DFT results

r2SCAN gives BaRhSn4 (space group Cmcm) a bare conduction-electron plasma energy E_p of 4.25 eV, a smallest principal Drude plasma energy ħω_p of 3.84 eV, a lowest plasmon energy ħω_pl of 12.93 eV, a localised surface plasmon Q factor (−ε_1/ε_2) for 633 nm light of 0.42, an α_s (opaque sample) of 34 % and a VLT (10 nm film) of 24 %. r2SCAN gives AuPd2Mg2 (space group C2/m, monoclinic) a mean imaginary part of the interband dielectric function from 800 to 2500 nm of 26. r2SCAN gives Cd6MgLi (space group P-6m2, hexagonal) an interband ε_2 at 0.5 eV of 67, an interband ε_2 at 0.75 eV of 56, an interband ε_2 at 1 eV of 56, an interband ε_2 at 1.25 eV of 77, an interband ε_2 at 1.5 eV of 48 and an interband ε_2 at 2 eV of 18. r²SCAN+U gives V3K2CsF12 (space group P-1, triclinic) a VBM offset between the two spin channels of 3.09 eV and a fully spin-polarised energy range at the bottom of the conduction band of 1.23 eV.